Computed values

- LuIn2Al in P4/mmm: HSE12s (remark: doubtful) average Fermi velocity 5.255 10⁵ m/s